First-principles data

Formula & Theory & Remark & Result \\
\hline
the reaction Nb(CH3)3Cl2* → Nb(CH2)(CH3)2Cl2* + H* on Si-terminated NbSi2(10-12) & optB88-vdW//rev-vdW-DF2 & the same calculation in rev-vdW-DF2 missed its lab check; the barrier may be too low, as DFT didn't follow the whole path & activation energy from the adsorbed reactant 0.50 eV; transition-state energy referenced to the vapor-phase reactant -1.07 eV \\
CH$_{3}$C(O)CC(CH$_{3}$)O(ads) → CH$_{3}$C(C)O(ads) + CH$_{3}$CO(ads) on Ir(111) & r2SCAN+rVV10//rev-vdW-DF2 & the same calculation in rev-vdW-DF2 missed its lab check & activation energy from the adsorbed reactant 0.74 eV \\
scission of a ring bond in cyclo[CCCH$_{2}$CHCCCHCH$_{2}$]*, yielding CCHCH$_{2}$CCCH$_{2}$CHC*, on Rh(211) & optB88-vdW//rev-vdW-DF2 & the same calculation in rev-vdW-DF2 missed its lab check & activation energy from the adsorbed reactant 0.95 eV \\
scission of a ring bond in cyclo[CCHCH(O)CHCHCH]*, yielding CHCCHCHCHCHO*, on Ru(0001) & rev-vdW-DF2 & this method missed its lab check & activation energy from the adsorbed reactant 0.85 eV \\
dissociation of adsorbed SiF$_{2}$CH$_{3}$ into SiFCH$_{3}$* and F* on Si-terminated NiSi$_{2}$(111) & r2SCAN+rVV10//rev-vdW-DF2 & the same calculation in rev-vdW-DF2 missed its lab check & activation energy from the adsorbed reactant 0.98 eV \\
surface reaction CH$_{3}$NCH_ads → CH$_{3}$N_ads + CH_ads at the Al-terminated (001) surface of θ-CuAl$_{2}$ & RPBE//rev-vdW-DF2 & - & activation energy from the adsorbed reactant 1.12 eV \\
reaction Mo(CH2CHCH2)Cp(CO)* → Mo(CH2CHCH2)(CO)* + (Cp)* on Mo(321) & optB88-vdW//rev-vdW-DF2 & the same calculation in rev-vdW-DF2 missed its lab check; the saddle is mainly another motion than the bond's breaking & activation energy from the adsorbed reactant 0.18 eV \\
the reaction CH3CHCH2* → CH3CHCH* + H* on Al-terminated RuAl(100) & RPBE//rev-vdW-DF2 & - & activation energy from the adsorbed reactant 1.28 eV; transition-state energy referenced to the vapor-phase reactant 1.03 eV \\
elementary step BCl$_{2}$* + * → BCl* + Cl* on Ni(111) & optB88-vdW//rev-vdW-DF2 & the same calculation in rev-vdW-DF2 missed its lab check & activation energy from the adsorbed reactant 0.11 eV \\
elementary step SiClI$_{2}$* + * → SiI$_{2}$* + Cl* on C54-TiSi$_{2}$(111) with Si termination & r2SCAN+rVV10//rev-vdW-DF2 & the same calculation in rev-vdW-DF2 missed its lab check & activation energy from the adsorbed reactant 0.27 eV \\
the reaction Ta(HBr)(NH2)* → Ta(NH2)* + HBr* on N-terminated ε-TaN(10-11) & r2SCAN+rVV10//rev-vdW-DF2 & the same calculation in rev-vdW-DF2 missed its lab check & activation energy from the adsorbed reactant 0.52 eV \\
hydrogen atom transfer from adsorbed SiHN(C(CH$_{3}$)(NCH(CH$_{3}$)$_{2}$))(CH(CH$_{3}$)$_{2}$) to the Cu(111) surface leaving adsorbed SiN(C(CH$_{3}$)(NCH(CH$_{3}$)$_{2}$))(CH(CH$_{3}$)$_{2}$) & optB88-vdW//rev-vdW-DF2 & the same calculation in rev-vdW-DF2 missed its lab check & activation energy from the adsorbed reactant 0.35 eV \\